Calculations on the band of the rock of BH2 bonded to two Ge (mixed with the bend of GeH bonded to B and two Ge; one mode per cell) at the reacting site after the step BH3(g) → BH2* + H* (at the two atoms of one dimer (bare Ge and bare Ge)) on clean Ge(001)-(2×1) surface (2.6 nm² cell) with r2SCAN+rVV10 (remark: other bonds also changed, which the equation doesn't show; the product may have lower forms) yield a share of the named motion in the band of 77 %.
With r2SCAN ΔSCF on r2SCAN+rVV10 geometries, we obtain for a Cl atom (bonded to Zr, and to Al of the surface; one of 2 alike) of intact adsorbed ZrCl4 on AlN(0001), with three F for every four top Al atoms (coverage 1.00 per nm²) (remark: not checked against measurements; the slab has an unscreened polarization field; a bond of the surface opens) a core-level Cl 2p3/2 binding-energy shift (relative to Cl bonded to Zr in gaseous ZrCl4) of -0.42 eV, an initial-state part of the Cl 2p3/2 shift (relative to Cl bonded to Zr in gaseous ZrCl4) of 0.66 eV and a final-state (screening) part of the Cl 2p3/2 shift (relative to Cl bonded to Zr in gaseous ZrCl4) of -1.08 eV.
Calculations on the aqueous cleavage of the Sn-O bond of SnF3-OSi(OH)3 (a cluster model of a silicate of Sn) by HF with H3O⁺ (3 further explicit waters, etchant at 1 mol/L, its parts already together, a path on which the metal first binds the new group) with LC-ωPBE-D3(BJ)/SMD//B3LYP-D4 (remark: this method missed its lab check; the metal has fewer neighbors than in many solids, so may react far more easily than its film; the metal may hold too few waters; ωB97M-V's barriers on metals are below measured ones; forms with a further bridge, which can be much lower, were left out) yield a Gibbs energy barrier at 25 °C (largest rise from the reactants or any minimum reached first) of 40.0 kJ/mol and a log10 of the Eyring rate per bond in s⁻¹ (25 °C, 1 mol/L of preassociated etchant) of 5.8.
Calculations on a Ga vacancy near the interface of pseudomorphic Al0.25Ga0.75N on GaN(0001) (4.2 Å into the Al0.25Ga0.75N from interface 1, the Ga face, (0001), of GaN against Al0.25Ga0.75N, at a site bonded to 4 N) with hybrid DFT (HSE06) (remark: one site in one model; the defect moves or rebonds away from this site) yield a net spin moment (charge state +4) of 1 μB, a shortest distance across the vacancy, N-N (charge state +4) of 1.26 Å and a largest Hirshfeld spin of one atom, on N (charge state +4) of 0.75 μB.
Calculations on a Zn atom occupying a Ga lattice site complexed with an interstitial H atom in CuAu-I ordered As$_{2}$GaIn (In and Ga in alternate (001) planes (the real alloy is mostly random), charge 0, Cs symmetry, local vibrational mode: the 3rd highest of 3, a bend or wag of H across its bond to As) with PBEsol at r2SCAN's lattice yield a harmonic wavenumber (64-site cell, one k-point) of 419 cm-1.
Calculations on an In atom (bonded to 5 O; to 6 O without the defect; 2.60 Å from the defect) at an O vacancy holding one H (charge +1; as H on metal; the missing O was bonded to 2 In and 1 Ga; nearest metals Ga at 1.8 Å, In at 2.1 Å, In at 2.6 Å, In at 3.2 Å and In at 3.7 Å) in amorphous In-Ga-Zn oxide (In:Ga:Zn = 3:1:1) with HSE06 on r2SCAN geometries (remark: such values missed their lab check, which had only other elements; a learned potential made the glass) yield a quadrupole coupling C_Q of ¹¹⁵In of 264 MHz.
With r2SCAN+rVV10, we obtain for the reaction H2S(g) → S(surface) + H2(g) on S/ZrN(100) with 19.1 S atoms nm⁻² adsorbed on the originally clean surface (0.84 nm² cell) (remark: not checked against measurements; a rebuilt layer, which a real surface needn't reach; the slab may be too thin) a mean reaction energy (from zero up to this coverage) of -0.68 eV.
Calculations on interstitial Pd diffusion in zinc(II) oxide (ZnO) (path: the lowest for long-range travel, charge 0) with hybrid DFT (HSE06) (remark: a rival form or path lies close; not checked against measurements) yield a lowest principal value of the saddle's elastic dipole less the ground state's orientation average (positive if it expands the crystal) of -1.4 eV, a middle principal value of the saddle's elastic dipole less the ground state's orientation average (positive if it expands the crystal) of 0.4 eV and a highest principal value of the saddle's elastic dipole less the ground state's orientation average (positive if it expands the crystal) of 1.4 eV.
Calculations on the gas-phase oxidative addition W(CO)5 + HBr → WHBr(CO)5 with ωB97X-D3(BJ) yield a Hirshfeld charge on the W in the first reactant of 0.13 e, a Br-H distance (reacting bond in the second reactant) of 1.42 Å, a Br-H Mayer bond order (reacting bond in the second reactant) of 0.99 and a Hirshfeld charge on the Br in the second reactant of -0.10 e.
With PBEsol on HSE06 geometries, we obtain for Hf on Al's site next to a vacancy of Al in alpha-Al2O3 in R-3c (charge -1, spin 1/2, about C1 symmetry, nucleus: Al with 6 O at 1.88 to 1.94 Å, part of the defect, 3.66 Å from the atom with the most spin) (remark: the isotropic part lacks core polarization) an isotropic ²⁷Al hyperfine coupling a of -0.75 MHz and an axial ²⁷Al hyperfine coupling b (A∥ = a + 2b) of 0.28 MHz.
With DD-PBE0 on HSE06 geometries, we obtain for a Sn atom occupying a Ga lattice site complexed with a vacancy on the As sublattice in gallium(III) arsenide (GaAs) (charge +1, spin 1/2, about Cs symmetry, nucleus: Ga with 4 As at 2.45 to 2.46 Å, 7.85 Å from the atom with the most spin) (remark: this charge is never the stable one; the isotropic part lacks core polarization) an isotropic ⁶⁹Ga hyperfine coupling a of 98.8 MHz and an axial ⁶⁹Ga hyperfine coupling b (A∥ = a + 2b) of 5.77 MHz.
Calculations on thermal ALD of Cu on Cu(111) from Cu(P(CH3)3)(acac), then CH3CH2OH (doses: 10 Pa for 2 s then 100 Pa for 10 s, with 5 s purges, acac: acetylacetonate) with a mean-field microkinetic model on rev-vdW-DF2 (worse than guessing on published processes) (remark: this model missed its lab check; the model has no sink for the precursor's carbon, so any that stays limits growth; no growth of Cu, with solid C favoured; that may be false, as this functional puts deposition too far uphill; a gap in growth may be false, as a full layer can jam in the model) yield a net Cu growth per cycle (300 °C) of 0.00 atoms/nm².
Calculations on the gas-phase dissociation V(NHMe)4 → V(NHMe)3 + NHMe with r2SCAN-D4//ωB97X-D3(BJ) (remark: not checked against measurements) yield a bond dissociation energy at 0 K of 3.24 eV.
With PBEsol ΔSCF on r2SCAN+rVV10 geometries, we obtain for a surface O atom (bonded to 2 Zr, and to Ta of the adsorbate; 0.6 Å below the adsorbate-free surface's top heavy atom; one of 2 alike) beside the adsorbed product of the step O-H* + Ta(NtBu)(NEt2)3 → O-Ta(NtBu)(NEt2)2* + HNEt2 on hydroxylated monoclinic ZrO$_{2}$(001) surface (7.5 bridging OH/nm²) (coverage 0.93 per nm²) (remark: its lab check passed, but had no case like this; the product may have lower forms) a core-level O 1s binding energy (from the vacuum level of the adsorbate-free surface, calibrated to one measured line) of 534.77 eV and a core-level O 1s binding-energy shift (relative to the substrate's own line) of -0.36 eV.
With DFT-PBEsol, we obtain for Ni at the Σ5 (001) twist grain boundary in fcc Rh (substituting for Rh, 2.77 solute atoms per nm²) (remark: the functionals differ on the solute's moment) a magnetic moment of the Ni solute of 0.00 μB.
Calculations on a shorted capacitor of polar (Pca21) Hf0.5Zr0.5O2 (001) between N-ended TiN(111) electrodes (8 cation planes thick, ordered alloy, rock-salt TiN strained to fit the film, abrupt single-domain model, polarization counted from cubic fluorite, with 1 O added for each outermost cation at its top interface, polarized toward the top interface, planes counted from the interface that the polarization points away from) with r2SCAN+rVV10 (remark: not checked against measurements; an electrode reconstructed) yield a mean cation Bader charge in cation plane 1 of 2.62 e, a mean cation Bader charge in cation plane 2 of 2.67 e, a mean cation Bader charge in cation plane 3 of 2.67 e, a mean cation Bader charge in cation plane 4 of 2.67 e, a mean cation Bader charge in cation plane 5 of 2.67 e and a mean cation Bader charge in cation plane 6 of 2.67 e.
With RPBE on r2SCAN geometries, we obtain for vacancy-assisted Ir migration in AlOs in Pm$\bar{3}$m, #221 (on Os's site, paired with a vacancy of Os) (remark: the same calculation in r2SCAN missed its lab check; an upper bound) an activation energy of diffusion at a fixed vacancy concentration of 2.75 eV.
Calculations on tetragonal P42/nmc HfO$_{2}$:La (12.5% of cation sites) with compensating vacancies on 3.12% of O sites and the dopants occupying adjacent cation planes in sequence, normal to the a axis of the polar phase (stress-free, Hf28La4O62 cell) with DFT (LDA) (remark: not checked against measurements; the tetragonal cell is distorted, and is tetragonal only on average) yield a mean optical permittivity of 5.12.
With r2SCAN+rVV10, we obtain for HfO$_{2}$:Sn (Pca2₁, Sn on 6.25% of cation sites) ((001) film at -2% biaxial strain, one quasi-random Hf30Sn2O64 cell, uniform polarization reversal with the polar and spacer layers swapping roles) a volume per cation site (at the transition state) of 32.22 Å³ and a calculated band gap (at the transition state) of 4.61 eV.
With DFT (r2SCAN), we obtain for an O atom (bonded to 1 In and 2 Ga; 3.72 Å from the defect) at interstitial H (charge +1; as a hydroxyl; nearest metals Ga at 2.4 Å, Zn at 2.5 Å, In at 2.6 Å, In at 2.8 Å and Zn at 3.4 Å) in a-InGaZnO (In:Ga:Zn = 1:4:1) (remark: such values missed their lab check; a learned potential made the glass) a quadrupole coupling C_Q of ¹⁷O of 6.04 MHz and a field-gradient asymmetry η of 0.22.
Calculations on a freestanding nanowire (growth direction [2$\bar{1}$$\bar{1}$0], diameter 0.83 nm) of tantalum disilicide (TaSi$_{2}$) in P6$_{2}$22, #180 (18 atoms per repeat, as Ta6Si12, 300 K, current along the wire) with RPBE on rescaled r2SCAN geometries (remark: not checked against measurements; partly reconstructed from the ideal cut) yield a ballistic conductance of 3.33 G₀, a ballistic conductance per cross-sectional area of 0.466 ×10¹⁵ S/m², a ratio to the bulk's ballistic conductance per area of 1.26 and a ratio to the bulk's conductivity (at the same constant relaxation time) of 1.38.
With PBEsol on HSE06 geometries, we obtain for interstitial H (charge +1; 4.9 Å into the amorphous Hf0.5Zr0.5O2 from the SiO2/Hf0.5Zr0.5O2 interface nearest the channel's upper face; nearest its centre are H at 0.0 Å, O at 1.0 Å and O at 1.8 Å) in a stack of Hf$_{0.5}$Zr$_{0.5}$O$_{2}$ on Si(001) with an interfacial SiO$_{2}$ layer (remark: atoms' shifts narrowly missed their lab check; one small model of the interface) an initial-state O 1s binding-energy shift caused by the defect (one atom 3.5 Å from the defect's centre) of 0.08 eV and an initial-state Zr 3d binding-energy shift caused by the defect (one atom 3.6 Å from the defect's centre) of 0.04 eV.
With optB88-vdW//rev-vdW-DF2, we obtain for *CH$_{3}$NH$_{2}$ → *CH$_{3}$NH + *H on Ni$_{2}$Al$_{3}$(10$\bar{1}$1) (Al-terminated) (remark: not checked against measurements) a reaction energy (each species adsorbed separately) of -0.95 eV.
With TASK on r2SCAN geometries, we obtain for SiGe (F-43m) with O on 6.25% of the Si sites (1.5×10²¹ cm⁻³) (ordered alloy, periodic array of neutral dopants, at the undoped r2SCAN lattice, site symmetry mm2, no spin-orbit coupling) (remark: not checked against measurements; the host is distorted throughout the cell; another form is close in energy, and other methods may prefer it) a shift of the valence band edge on doping (aligned at the host's cores) of -0.200 eV, a spectral weight kept by the valence band edge of 70 %, a share of the valence band edge on O of 3.0 %, a shift of the conduction band edge on doping (aligned at the host's cores) of 0.320 eV, a spectral weight kept by the conduction band edge of 78 % and a share of the conduction band edge on O of 2.6 %.
With LAK on r2SCAN geometries, we obtain for an In atom (with a share of the trapped electrons; neighbours O at 2.19, 2.20 and 2.26 Å; nearest metal Zn at 2.61 Å; 2.71 Å from the defect) at interstitial H (charge -1; as a hydroxyl; nearest metals Ga at 2.4 Å, In at 2.5 Å, Ga at 2.7 Å, Zn at 2.7 Å and In at 2.7 Å) in amorphous In-Ga-Zn oxide (In:Ga:Zn = 2:1:1) (remark: such values missed their lab check, which had only other elements; a learned potential made the glass; metals trap two of the electrons, and in HSE06 such forms are almost never as stable as charge +1; includes a lasting rearrangement of the glass) a quadrupole coupling C_Q of ¹¹⁵In of -375 MHz and a field-gradient asymmetry η of 0.15.
With PBEsol on r2SCAN geometries, we obtain for an extra Co atom in amorphous As2Se3 (Fermi level at mid-gap) (remark: the same calculation in r2SCAN missed its lab check; a learned potential made the glass; the guest binds to a flaw of the glass in some cells; this method may prefer other sites) a most stable charge state of 0.00 e.
With hybrid DFT (HSE06), we obtain for Si on Ga's site with added H near the interface of Al2SiO5 on GaN(0001) (3.5 Å into the GaN from interface 1, the Ga face, (0001), of GaN against Al2SiO5) (remark: one site in one model; the passivant doesn't stay bonded at the defect; not checked against measurements) a binding energy (positive if bound) relative to interstitial H 5.1 Å into the GaN (Fermi level at the VBM of GaN) of -0.15 eV and a binding energy (positive if bound) relative to interstitial H 5.1 Å into the GaN (Fermi level at mid-gap of GaN) of -0.15 eV.
With RPBE//rev-vdW-DF2, we obtain for Al(CH3CH(CH2)CH3)2F adsorbed on Al-terminated NiAl(100) (remark: the same calculation in rev-vdW-DF2 missed its lab check; some starts fell apart, so it may be short-lived) an adsorption energy (negative if bound) of -0.95 eV and a formation energy (against Al(s), CH4(g), HF(g) and H2(g)) of 4.09 eV.
Calculations on BH$_{3}$(ads) → BH$_{2}$(ads) + H(ads) on Mo(321) at a F precoverage of 10.8 nm⁻² (1.11 nm² cell) with optB88-vdW//rev-vdW-DF2 (remark: the same calculation in rev-vdW-DF2 missed its lab check on clean surfaces' barriers) yield a reverse activation barrier from the separately adsorbed products of 0.23 eV and an energy of the transition state less that on the clean surface, both relative to the gas of 1.44 eV.
Calculations on a Zn atom (bonded to 4 O; 3.41 Å from the defect) at an O vacancy (charge 0; the missing O was bonded to 1 In and 3 Zn; nearest metals Zn at 1.6 Å, Zn at 2.1 Å, Zn at 2.3 Å, In at 2.6 Å and Zn at 3.3 Å) in amorphous In-Zn mixed oxide with a molar In-to-Zn ratio of 1:5 with DFT (r2SCAN) (remark: not checked against measurements; a learned potential made the glass; with the core hole its sign may differ) yield an initial-state Zn 1s binding-energy shift (relative to its element's mean in the defect-free film) of 0.02 eV and an initial-state Zn 1s binding-energy shift (relative to the same atom without the defect) of 0.09 eV.
Calculations on an As atom occupying a N lattice site complexed with an interstitial H atom in gallium(III) nitride (GaN) (charge 0, spin 1/2, about Cs symmetry, nucleus: N with 4 Ga at 1.94 to 1.95 Å, 4.82 Å from the atom with the most spin, mean of 2 alike) with hybrid DFT (HSE06) (remark: this charge is never the stable one) yield a net p spin on the atom (in its PAW sphere) of 0.003 electrons.
Calculations on Zn on In's site in bixbyite In2O3 in Ia-3 (on the In site with 6 O neighbours at a mean 2.19 Å, net spin 2 μB at charge +1 and 1 μB at charge 0) with DFT (r2SCAN) (remark: the same atoms are lower as another defect; the host also self-traps holes; from an extrapolated curve; such barriers missed their lab check, and real ones can be far lower) yield a Marcus capture barrier (hole capture at charge 0) of 0.08 eV.